Computed values

formula & space group & method & formation energy [eV/atom] \\
\hline
Hg2Sn2Se3Te & Amm2 & rVV10 & -0.16 \\